At the r2SCAN+D3(BJ) level, B2AsP [Cm] (remark: doubtful: it includes the strain energy of another functional's geometry) shows a formation energy of -0.29 eV/atom. At the BEEF-vdW level, Ta5Nb3Pt2 [Amm2] shows a formation energy of -0.20 eV/atom. According to r2SCAN+rVV10, NaAgPtCl6 [P312, No. 149] has a formation energy of -0.99 eV/atom. At the r2SCAN+D4 level, Cd2Si2P3As [C2] (remark: doubtful: it includes the strain energy of another functional's geometry) shows a formation energy of -0.26 eV/atom. According to MS-B86bl, ScZrRuRh [F-43m, No. 216] has a formation energy of -0.82 eV/atom. According to DFT (LDA), CdLaPt2Al2 [P-3m1] has a formation energy of -0.86 eV/atom. At the DFT-HSE06 level, Y2CuGa3 [Cm, No. 8] (remark: doubtful: it includes the strain energy of another functional's geometry) shows a formation energy of -0.67 eV/atom. At the SevenNet-0 (machine-learned potential) level, Bi3O4Cl [P4/mmm] shows a formation energy of -1.31 eV/atom.